According to DFT (r2SCAN), Hf2Pd3AgIn2 (space group P-4m2) has a formation energy of -0.6 eV per atom.
At the DFT-PBEsol level, SbAsO₄ (space group P2₁/m) (window: 700 1400) shows a strongest Raman line between 700 and 1400 cm⁻¹ of 842 cm⁻¹, a scattering efficiency of the strongest Raman line between 700 and 1400 cm⁻¹ of 1444.2 10⁻⁹ per cm and steradian, a scattering efficiency of all the Raman lines between 700 and 1400 cm⁻¹, longitudinal ones aside of 1555.3 10⁻⁹ per cm and steradian, a share of the strongest Raman line between 700 and 1400 cm⁻¹ in the spectrum's area of 41 % and a highest vibration at Γ, without the longitudinal shift of 850 cm⁻¹.
According to DFT-PBEsol, Ti₂B₂C (space group P6₃/mmc) has a volume of 9 Å³ per atom.
According to self-consistent phonons (a learned potential corrected by r2SCAN, on DFT's structure as the potential relaxed it when warm), ScCuSn (space group P6₃mc) (temperature: 300) has a lowest static frequency in the superlattice at 300 K by SCPH in a potential corrected to r2SCAN of 37 cm⁻¹, a static frequency of the softest mode that doubles the cell at 300 K by SCPH in a potential corrected to r2SCAN of 68 cm⁻¹, a static frequency of the lowest optical mode at Γ at 300 K by SCPH in a potential corrected to r2SCAN of 96 cm⁻¹, an anharmonicity σ at 300 K by SCPH in a potential corrected to r2SCAN of 0.19, a volume at 300 K by SCPH in a potential corrected to r2SCAN of 19.29 Å³ per atom and a vibrational free energy at 300 K by SCPH in a potential corrected to r2SCAN of -23.4 meV per atom.
At the r2SCAN+rVV10 level, KIO₂F₂ (potassium difluoroiodate) (space group Pca2₁) shows a theoretical band gap of 4.7 eV.
According to DFT (r2SCAN), Cs₃Sn₂F₇ (space group Fmm2) has a formation energy of -2.7 eV per atom.
According to DFT (r2SCAN), Mn2FeB4 (space group Immm) has a largest atomic moment of 2.50 μB, a magnetisation of 1.48 T, a size of the spin polarisation at Fermi level of 14 % and a lead of parallel spins over the best other order of 76 meV per magnetic atom.
At the DFT (r2SCAN) level, Pb₂SnIF₅ (space group Cm) shows a static dielectric constant of 42.